Simulation summary

Q: What does RPBE-D3//r²SCAN+rVV10 give for HBr adsorbed on the clean La₂O₃(0001) surface of the hexagonal phase (molecularly adsorbed at 0.83 per nm²) (remark: not checked against measurements; at best metastable, as a reacted form is lower in r2SCAN+rVV10)?
A: The adsorbate binding energy E_b (more negative = stronger binding) is -0.22 eV.

Task: estimate the RPBE on rescaled r²SCAN geometries result for a freestanding 0.78 nm thick membrane with (001) surface orientation, made of MoSi₂ [I4/mmm] (atomic layers: 6, termination: Si on Mo (both surfaces), as-cut outer layer spacing: 1.29 Å, adsorbate: F (ordered, top surface), coverage: 9.7 atoms/nm², temperature: 300 K, current direction: [010]) (remark: not checked against measurements).
Answer: width-normalised ballistic conductance for a chemical potential shift of -0.2 eV 5.19 G₀/nm, width-normalised ballistic conductance for a chemical potential shift of -0.1 eV 5.18 G₀/nm, width-normalised ballistic conductance for a chemical potential shift of +0.1 eV 7.85 G₀/nm and width-normalised ballistic conductance for a chemical potential shift of +0.2 eV 5.81 G₀/nm

Task: estimate the scalar-relativistic MP2 result for a pair of neutral Cr and Cs atoms in vacuum (lowest-energy electronic solution found, vs. two non-interacting atoms) (remark: not checked against measurements; less sure, as one determinant describes the pair poorly).
Answer: interatomic potential at 3 Å -0.167 eV

Q: What does optB88-vdW//rev-vdW-DF2 give for the reaction Al(CH3)2Cl* → Al(CH3)Cl* + CH3* on Al/Co-terminated CoAl(110) precovered with 1.9 (EtCp) per nm² (1.6 nm² cell) (remark: the same calculation in rev-vdW-DF2 missed its lab check on clean surfaces' barriers)?
A: The transition-state energy referenced to the vapour-phase reactant is -1.22 eV.